cesium cobalt selenide (Cs₂CoSe₂) [Ibam, #72], +1.6% biaxial strain in the (100) plane | GGA-PBEsol (remark: not the ground state) | first-shell Co bond distance (max.) 2.409 Å | relative change in the (100) interplanar spacing -1.241 %
cobalt palladium nickel germanide (Co₂PdNiGe₄) [Pm, #6], -0.75% biaxial strain in the (001) plane | GGA-PBEsol | first-shell Co bond distance (max.) 2.882 Å | relative change in the (001) interplanar spacing 0.841 %